Computed values

[HSE12s] SrCu4P2 [R-3m]: calculated bandgap = 0.00 eV